SbTe₂F₆ (P1̄); r2SCAN+rVV10; formation energy E_f of the most favorable swap defect between two different elements: 3.17 eV
CoIr₂Zn (P6̄m2); DFT-r2SCAN; E_f: -0.11 eV per atom